PtPdSi2 (Pmc21)
functional: PET-OMat-S (machine-learned potential)
bulk elastic modulus: 159 GPa

MoVS2Se2 (P3m1)
functional: DFT-LDA
total magnetic moment per atom: 0.03 Bohr magnetons per atom

ZrVN2 (P4/mmm), at 2.5 GPa
functional: revPBE
density of states N(E) averaged over approximately EF ± 0.2 eV: 0.709 states/eV per atom
spin polarisation near the Fermi level: 41.79 %
largest local magnetic moment (spin contribution): 0.899 Bohr magnetons

SnSSe (Cm)
functional: rev-vdW-DF2
volume per atom: 25.1 A^3/atom